Simulation summary

| compound | symmetry | system | method | remark | result |
|---|---|---|---|---|---|
| AlMoTi2 | P4/mmm | - | PET-OMAD-S (machine-learned potential) | - | volume 15.7 Å³/atom |
| Pt10TaHf | C2/m | - | DFT-PBEsol | - | formation energy -0.64 eV/atom |
| RuMgGe2O6 | C2/m | using the MgRuPb2O6 cell parameters | DFT-PBEsol | - | mean distance to the nearest neighbour 1.995 Å; mean distance from the Ge site to its 5 nearest neighbours 2.222 Å |
| cinnabar-type mercuric selenide | - | (11-20) plane strained biaxially by +3% | DFT (LDA) | - | energy relative to the unstrained cell 9.923 meV/atom; mean in-plane stress, positive in tension 2.094 GPa |
| K2NaBr3 | I4/mmm | - | DFT (LDA) | - | elastic Debye temperature 199.9 K |
| PtRh2Nb | P4/mmm | - | DFT-PBEsol | - | phonon-limited resistivity at 300 K 15.9 μΩ cm |
| RuMgSi2O6 | C2/m | - | DFT-PBEsol | - | mean electron effective mass 2.20 m_e |
| InAlGa2N3As | Pm | - | r²SCAN-L | - | density of states within about 0.2 eV of the Fermi level 0.071 states/eV per atom |
| Pd2TiO6 | P-31m | - | DFT-PBEsol | - | mean electron effective mass 0.64 m_e |
| CaPdO3 | P6322 | - | SCAN+rVV10 | - | volume 13.4 Å³/atom |
| GaAl2Cd3Ir6 | Cmmm | - | DFT-PBEsol | - | volume 14.8 Å³/atom |
| AlPd6Mo | P4/mmm | - | PET-OMat-S (machine-learned potential) | - | lowest optical phonon at the zone centre (negative if imaginary) 96.76 cm⁻¹ |
| MoYRa2O6 | Fm-3m | (001) plane strained biaxially by -0.75% | GAM | - | volume 15.6 Å³/atom |
| PbNbNO2 | I4cm | - | SevenNet-0 (machine-learned potential) | - | formation energy -1.43 eV/atom |
| Zn2BeS2Te | Imm2 | - | DFT-r2SCAN | without LO-TO splitting | highest zone-center phonon frequency 518 cm-1 |
| Na2BaSrAs2 | P-4m2 | - | DFT-PBEsol | - | computed smallest direct gap 1.068 eV |
| AlGaP2 | P-4m2 | external pressure of 6 GPa | GFN1-xTB (tight binding) | - | volume 20.4 Å³/atom |
| ZrSrSi2O7 | C2 | - | DFT-r2SCAN | - | shortest distance from Zr to its first shell of neighbours 2.059 Å; longest distance from Zr to its first shell of neighbours 2.165 Å |
| Ga4Sb3P | P-43m | - | DFT-r2SCAN | - | computed band gap 0.22 eV |
| CdMn3N | Pm-3m | - | DFT (LDA) | not the ground state | density of states within about 0.2 eV of the Fermi level 0.968 states/eV per atom; spin polarisation near the Fermi level -13.05 %; largest spin moment on one atom 1.222 μB |
| BiCu2CsCl6 | R-3 | -2% [0001] uniaxial strain | DFT-PBEsol | - | volume 32.2 Å³/atom |
| BePbSb2 | I-42d | -1% biaxial strain in the (100) plane | HSEsol | - | density of states within about 0.2 eV of the Fermi level 0.044 states/eV per atom; energy relative to the unstrained cell 1.488 meV/atom; mean in-plane stress, positive in tension -0.856 GPa |
| Cu4SrSb2 | R-3m | - | WC | - | density of states within about 0.2 eV of the Fermi level 0.293 states/eV per atom |
| Ni2TiLa | Amm2 | using the LaScNi2 cell parameters | DFT-HSE06 | doubtful: the average over energy may be far from the value at the Fermi level itself, and can even change the other way | density of states within about 0.2 eV of the Fermi level 0.651 states/eV per atom |